{"compound": "reaction of F2(HO)Si-OCH3 with one HF molecule", "method": "CCSD(T) at the basis limit", "reaction barrier [eV]": 0.600, "energy change of the reaction [eV]": -0.275}
{"compound": "Se for Si in plane 5 (site 3, with 4 Si as neighbours) at a contact of amorphous Ti0.50Si0.50 on Si, wide sample 3", "method": "PET-MAD (a learned potential, unrelaxed)", "E_seg (bulk → site) [eV]": -0.0207}
{"compound": "S for Si in plane 3 (site 3, with 4 Si as neighbours) at a contact of amorphous Hf0.50Si0.50 on Si, sample 4", "method": "HSE06 + SOC", "E_seg (bulk → site) [eV]": -1.21, "electron injection barrier shift [eV]": -0.491}
{"compound": "Σ13(134) grain boundary in Cu with S in hole 1 and O in hole 2 and O for its tight atom", "method": "PET-MAD (a learned potential)", "average segregation energy per defect [eV]": -1.01, "grain-boundary energy γGB [J m⁻²]": -0.583, "volume expansion per unit boundary area [Å]": 1.07}
{"compound": "Ga for Si in plane 2 (site 2, with 2 Ge and 2 Si as neighbours) at a contact of amorphous Ti0.50(Si,Ge)0.50 on Si0.5Ge0.5, sample 3", "method": "HSE06 + SOC", "E_seg (bulk → site) [eV]": -0.679, "electron injection barrier shift [eV]": 0.169}
{"compound": "B at void site 1 (no neighbors) in the film of an a-Ti0.33Si0.67/Si contact (sample 2)", "method": "r2SCAN (VASP, relaxed)", "E_seg (bulk → site) [eV]": -0.861, "electron injection barrier shift [eV]": -0.227, "volume expansion caused by the dopant [Å³]": 1.30}
{"compound": "Σ13(510) GB in W with B_i (site 1) + P_W (roomy site)", "method": "r2SCAN meta-GGA", "average segregation energy per defect [eV]": -2.21, "volume expansion per unit boundary area [Å]": 1.16, "specific resistance [fΩ m²]": 1.056}
{"compound": "Σ19(116) grain boundary in Cu with C in hole 1 and O in hole 3 and C for its roomy atom", "method": "PET-MAD (a learned potential)", "average segregation energy per defect [eV]": -1.03, "grain-boundary energy γGB [J m⁻²]": -0.476, "volume expansion per unit boundary area [Å]": 0.755}